1. Sr3LaTa3O12 in R3m: DFT-r2SCAN La 5d orbital occupancy per atom 1.1, La 5d-band center vs. VBM (occupied states) -2.66 eV, La 4f orbital occupancy per atom 0.2, La 4f-band center vs. VBM (occupied states) -1.74 eV, Ta 5d orbital occupancy per atom 2.4, Ta 5d-band center vs. VBM (occupied states) -3.57 eV
2. KAgF5 in C2/m: DFT-r2SCAN (remark: metallic, and in good metals electrons carry most of the heat) B/G 1.64, longitudinal wave velocity 3.59 km/s, transverse elastic wave velocity v_t 2.08 km/s, Debye velocity 2.31 km/s, Debye temperature (Θ_D) 280 K, κ_min 0.72 W m⁻¹ K⁻¹